Simulation summary

MgGeTe2 (space group P-3m1); r2SCAN+rVV10; formation enthalpy: -0.47 eV/atom
RbSn2F5 (space group P21/m); r2SCAN+rVV10; atomic volume: 18.5 Å³ per atom
LuOF (space group R-3m); r2SCAN+rVV10; atomic volume: 13.4 Å³ per atom
4H-SiC, doped with 10^19.45 cm⁻³ Al, grown at 2200 °C with anion share 1 and 10^−1 bar of hydrogen; r2SCAN (remark: hydrogen from H2 or its compound with the anion, whichever gives it the lower chemical potential); log10 p (cm^-3): 18.70; common logarithm of the compensating charge per cubic centimetre: 14.28; log10 of the solubility limit in cm⁻³: 20.65; dopant supersaturation: -1.15 eV
A15 Ti3Hg, (100) face; r2SCAN+rVV10; surface energy per unit area: 2.28 J/m2
Nb2CN (space group R-3m); GGA-PBE; net magnetization: 0.00 μ_B/atom
BaCa2(O2)3 (space group C2/c); r2SCAN+rVV10; calculated bandgap: 2.97 eV
CaAu2 (space group Imma); GGA-PBE; formation enthalpy: -0.72 eV/atom